DFT results

* Bi3O4F (#13): r²SCAN bulk modulus B_0 34 GPa
* Cu2Au2Zn (#12): r²SCAN bulk modulus B_0 148 GPa
* Sc3CuN (#63): r²SCAN bulk modulus B_0 108 GPa
* Mg3In4Sn4 (#12): r²SCAN bulk modulus B_0 45 GPa
* MnPt5Zn6 (#65): r²SCAN bulk modulus B_0 173 GPa
* SrNiPdSi2 (#119): r²SCAN bulk modulus B_0 92 GPa
* MnAl3 (#136): r²SCAN bulk modulus B_0 92 GPa
* Rh2MoO6 (#162): r²SCAN bulk modulus B_0 266 GPa
* Ti5VIr6 (#71): r²SCAN bulk modulus B_0 245 GPa
* Ti2CuGa2 (#127): r²SCAN bulk modulus B_0 131 GPa
* IrIn6Sb2 (#189): r2SCAN+rVV10 bulk modulus B_0 66 GPa
* NaNS2O4F2 (#14): r²SCAN bulk modulus B_0 13 GPa
* Ca2HgAs2 (Cmc21): r2SCAN+rVV10 bulk modulus B_0 48 GPa
* K3P (P63/mmc): r2SCAN+rVV10 bulk modulus B_0 17 GPa
* Sr2ScAlSe5 (#36): r2SCAN+rVV10 bulk modulus B_0 47 GPa
* ZrPd6Si4 (P-6m2): r²SCAN bulk modulus B_0 185 GPa
* Ca2CoF6 (#14): r2SCAN+U bulk modulus B_0 39 GPa
* MoFeB (#62): r²SCAN bulk modulus B_0 265 GPa
* C12H10MnN2O6 (#15): r2SCAN+rVV10 bulk modulus B_0 24 GPa
* C13H14Br2Ti (#15): r2SCAN+rVV10 bulk modulus B_0 12 GPa
* Rh3Zn2Sn (P-3m1): r²SCAN bulk modulus B_0 191 GPa
* LuMnO3 (#62): r2SCAN+U bulk modulus B_0 182 GPa
* FeCo10B3 (#225): r²SCAN bulk modulus B_0 224 GPa
* Cu2AuAlSe4 (I-42m): r²SCAN bulk modulus B_0 72 GPa